Computed values

Ti3TaSi3Ge (space group Pm) was studied in GGA-PBE, where its avg. NN distance at the Ta site (7 neighbors) equals 2.663 Å.